Calculated properties

Ru3RhCo2Al6 in Cm / TPSS (remark: doubtful) / density of states within about 0.4 eV of the Fermi energy 0.439 states/eV per atom
WMo$_3$Te$_8$ in Pm, +1% (001) biaxial strain / r2SCAN+rVV10 / density of states within about 0.4 eV of the Fermi energy 0.312 states/eV per atom
RuCo$_2$NiSi$_8$ in Cm, ε_[001] = -1%, uniaxial / DFT-PBEsol / density of states within about 0.4 eV of the Fermi energy 0.346 states/eV per atom / strain energy 0.626 meV per atom / applied uniaxial stress (σ > 0 for tension) -1.609 GPa
CoGe in Pnma / DFT-PBEsol (remark: doubtful) / density of states within about 0.4 eV of the Fermi energy 0.692 states/eV per atom
Ti$_7$NiSi$_8$ in Pm, -1.5% (001) biaxial strain / DFT-PBEsol / density of states within about 0.4 eV of the Fermi energy 0.542 states/eV per atom / strain energy 6.181 meV per atom / mean in-plane stress (negative in compression) -4.352 GPa
LaMg$_2$ in P6$_3$/mmc, constrained to the CaMg$_2$ lattice / PBEsol+D3(BJ)+U / density of states within about 0.4 eV of the Fermi energy 1.102 states/eV per atom
KCo$_2$Hg$_9$ in P6/mmm, ε_[1$\bar{1}$00] = -2%, uniaxial / DFT-PBE / density of states within about 0.4 eV of the Fermi energy 0.727 states/eV per atom / DOS spin polarization near E$_F$ -46.63 % / maximum spin magnetic moment on a single atom 1.310 Bohr magnetons / strain energy 0.818 meV per atom / applied uniaxial stress (σ > 0 for tension) -0.504 GPa
TiCo$_6$Ge$_6$ in P6/mmm / DFT (LDA) / density of states within about 0.4 eV of the Fermi energy 0.764 states/eV per atom